Computed values

Calculations on Li2Zr2Ni2GaAl (space group P-4m2) with DFT (r2SCAN) yield an electrons per atom (filled shells, Zr 4d) of 3.3, a band centre from the valence band top (filled shells, Zr 4d) of -1.59 eV, an electrons per atom (filled shells, Ni 3d) of 8.8, a band centre from the valence band top (filled shells, Ni 3d) of -1.76 eV, an electrons per atom (filled shells, Ga 4s) of 1.2 and a band centre from the valence band top (filled shells, Ga 4s) of -6.43 eV.
With DFT (r2SCAN), we obtain for Al5Zn7La (space group Imm2, orthorhombic) an electrons per atom (filled shells, Al 3p) of 2.8 and a band centre from the Fermi level (filled shells, Al 3p) of -4.18 eV.
Calculations on ThTiAsO (space group P4/nmm) with DFT (r2SCAN) yield an electrons per atom (filled shells, As 4s) of 1.5, a band centre from the Fermi level (filled shells, As 4s) of -11.59 eV, an electrons per atom (filled shells, As 4p) of 3.8, a band centre from the Fermi level (filled shells, As 4p) of -3.56 eV, an electrons per atom (filled shells, O 2p) of 4.6 and a band centre from the Fermi level (filled shells, O 2p) of -5.90 eV.
With DFT (r2SCAN), we obtain for PbTlPdBa (space group Cmc2_1, orthorhombic) an electrons per atom (filled shells, Ba 5p) of 5.9, a band centre from the Fermi level (filled shells, Ba 5p) of -14.16 eV, an electrons per atom (filled shells, Pd 4d) of 9.4, a band centre from the Fermi level (filled shells, Pd 4d) of -2.76 eV, an electrons per atom (filled shells, Tl 6s) of 1.6 and a band centre from the Fermi level (filled shells, Tl 6s) of -6.22 eV.
With DFT (r2SCAN), we obtain for LaMgCu2 (space group R-3m) an electrons per atom (filled shells, La 5d) of 2.7, a band centre from the Fermi level (filled shells, La 5d) of -1.90 eV, an electrons per atom (filled shells, La 4f) of 0.2, a band centre from the Fermi level (filled shells, La 4f) of -1.77 eV, an electrons per atom (filled shells, Cu 3d) of 9.7 and a band centre from the Fermi level (filled shells, Cu 3d) of -3.15 eV.
Calculations on PbFrF3 (space group R3c, rhombohedral) with DFT (r2SCAN) yield an electrons per atom (filled shells, Pb 6s) of 1.9, a band centre from the valence band top (filled shells, Pb 6s) of -5.47 eV, an electrons per atom (filled shells, Pb 6p) of 0.7, a band centre from the valence band top (filled shells, Pb 6p) of -4.26 eV, an electrons per atom (filled shells, F 2p) of 5.7 and a band centre from the valence band top (filled shells, F 2p) of -3.40 eV.
Calculations on Al5Rh3Mg2 (space group C2/c, monoclinic) with DFT (r2SCAN) yield an electrons per atom (filled shells, Rh 4d) of 8.6, a band centre from the Fermi level (filled shells, Rh 4d) of -3.08 eV, an electrons per atom (filled shells, Al 3p) of 2.3 and a band centre from the Fermi level (filled shells, Al 3p) of -3.94 eV.
Calculations on Mg2ScY (space group Fm-3m, cubic) with DFT (r2SCAN) yield an electrons per atom (filled shells, Y 4d) of 2.7, a band centre from the Fermi level (filled shells, Y 4d) of -1.09 eV, an electrons per atom (filled shells, Sc 3d) of 1.9 and a band centre from the Fermi level (filled shells, Sc 3d) of -0.84 eV.
Calculations on Pt5Sc4 (space group P6_3/mcm, hexagonal) with DFT (r2SCAN) yield an electrons per atom (filled shells, Sc 3d) of 1.8, a band centre from the Fermi level (filled shells, Sc 3d) of -3.01 eV, an electrons per atom (filled shells, Pt 5d) of 9.0 and a band centre from the Fermi level (filled shells, Pt 5d) of -3.55 eV.
With DFT (r2SCAN), we obtain for Zn2RuLa8 (space group C2/m, monoclinic) an electrons per atom (filled shells, Zn 3d) of 9.9 and a band centre from the Fermi level (filled shells, Zn 3d) of -7.08 eV.
Calculations on Zr6AgN4 (space group Cmcm, orthorhombic) with DFT (r2SCAN) yield an electrons per atom (filled shells, Ag 4d) of 9.6, a band centre from the Fermi level (filled shells, Ag 4d) of -5.75 eV, an electrons per atom (filled shells, Zr 4d) of 2.7, a band centre from the Fermi level (filled shells, Zr 4d) of -3.02 eV, an electrons per atom (filled shells, N 2p) of 4.1 and a band centre from the Fermi level (filled shells, N 2p) of -5.10 eV.
With DFT (r2SCAN), we obtain for Zn3Rh9Y3Si2 (space group P-62m, hexagonal) an electrons per atom (filled shells, Si 3p) of 2.7 and a band centre from the Fermi level (filled shells, Si 3p) of -4.27 eV.
With DFT (r2SCAN), we obtain for GaCu3Ac4O12 (space group Im-3m, cubic) an electrons per atom (filled shells, Ac 6d) of 1.0, a band centre from the Fermi level (filled shells, Ac 6d) of -2.95 eV, an electrons per atom (filled shells, Ac 5f) of 0.4, a band centre from the Fermi level (filled shells, Ac 5f) of -2.69 eV, an electrons per atom (filled shells, O 2p) of 4.8 and a band centre from the Fermi level (filled shells, O 2p) of -2.57 eV.
Calculations on CuY8As3Te4 (space group R-3m, rhombohedral) with r²SCAN+rVV10 yield an electrons per atom (filled shells, Y 4d) of 2.1, an electrons per atom (filled shells, Cu 3d) of 9.7, a band centre from the Fermi level (filled shells, Cu 3d) of -3.24 eV, an electrons per atom (filled shells, As 4s) of 1.5, a band centre from the Fermi level (filled shells, As 4s) of -11.24 eV and an electrons per atom (filled shells, As 4p) of 4.0.
Calculations on Zn2Rh3Ru (space group P4/mmm, tetragonal) with DFT (r2SCAN) yield an electrons per atom (filled shells, Ru 4d) of 7.1, a band centre from the Fermi level (filled shells, Ru 4d) of -3.13 eV, an electrons per atom (filled shells, Rh 4d) of 8.5, a band centre from the Fermi level (filled shells, Rh 4d) of -2.60 eV, an electrons per atom (filled shells, Zn 3d) of 10 and a band centre from the Fermi level (filled shells, Zn 3d) of -7.12 eV.
With DFT (r2SCAN), we obtain for Np2Ni2In (space group P4/mbm) an electrons per atom (filled shells, Np 6d) of 2.7, a band centre from the Fermi level (filled shells, Np 6d) of -2.48 eV, an electrons per atom (filled shells, Np 5f) of 4.1, a band centre from the Fermi level (filled shells, Np 5f) of -0.92 eV, an electrons per atom (filled shells, Ni 3d) of 8.8 and a band centre from the Fermi level (filled shells, Ni 3d) of -2.09 eV.